r2SCAN+U gives Ni2CoSbO6 in P1 an elastic constant (C11) of 325 GPa, an elastic constant (C12) of 147 GPa, an elastic constant (C13) of 138 GPa, an elastic constant (C22) of 317 GPa, an elastic constant (C23) of 130 GPa and an elastic constant (C33) of 286 GPa.
r2SCAN gives ScMgRhCu in F-43m an interband ε2 (0.5 eV) of 100, an interband ε2 (0.75 eV) of 50, an interband ε2 (1 eV) of 20, an interband ε2 (1.25 eV) of 10, an interband ε2 (1.5 eV) of 9.3 and an interband ε2 (2 eV) of 7.5.
r2SCAN+rVV10 gives Sr6CuSb2 in P-62m a bulk modulus of 29 GPa.
r2SCAN predicts that BaRh4As12 in Im-3 has an elastic constant (C11) of 224 GPa, an elastic constant (C12) of 65.8 GPa and an elastic constant (C44) of 65.8 GPa.
r2SCAN gives La2Co3CuAs4 in P-4m2 a log moment slope with log volume of 1.07 and a hydrostatic bulk modulus of 115 GPa.
r2SCAN+rVV10 gives Ca5SnBr12 in C2/m a hole mass (at 7° from a) of 4.0 m_e, a hole mass (along b) of 4.0 m_e and a hole mass (at 7° from the normal to the ab plane) of 12 m_e.
r2SCAN predicts that Pt2Cu3 in C2/m has a volume of 13.2 Å³/atom.
r2SCAN gives Sc11Mg9Pt4 in Cmmm a states at the Fermi level per eV per atom of its element (Sc 3d) of 1.31 and a states at the Fermi level per eV per atom of its element (Pt 5d) of 0.12.
r2SCAN gives La2Pd9Ag in P4/mmm an interband ε2 (3 eV) of 15 and an interband ε2 (5 eV) of 9.7.
r2SCAN gives Sr2Cu3P4 in Ibam a states at the Fermi level per eV per atom of its element (Sr 4d) of 0.092, a states at the Fermi level per eV per atom of its element (Cu 3d) of 0.14 and a states at the Fermi level per eV per atom of its element (P 3p) of 0.33.
r2SCAN+rVV10 gives C4H14Na2O9S4 in Pc an electrons per atom (filled shells, H 1s) of 0.5, a band centre from the valence band top (filled shells, H 1s) of -6.27 eV, an electrons per atom (filled shells, C 2p) of 3.1, a band centre from the valence band top (filled shells, C 2p) of -5.35 eV, an electrons per atom (filled shells, O 2p) of 4.9 and a band centre from the valence band top (filled shells, O 2p) of -3.92 eV.
r2SCAN+rVV10 gives K2ThSb2O6 in P-3m1 a mean electron mass of 1.10 m_e.